Calculated properties

- C9H9NO2 in P-1: r2SCAN+rVV10 electrons per atom (filled shells, N 2p) 4.2, band centre from the valence band top (filled shells, N 2p) -4.92 eV
- K3Tl3CdF8 in R-3m: r2SCAN electrons per atom (filled shells, Cd 4d) 10, band centre from the valence band top (filled shells, Cd 4d) -5.68 eV, electrons per atom (filled shells, F 2p) 5.7, band centre from the valence band top (filled shells, F 2p) -2.13 eV